crystal; symmetry; functional; E_form [eV atom⁻¹]
La₂MgAs₂; P4/mbm; r2SCAN+rVV10; -1.3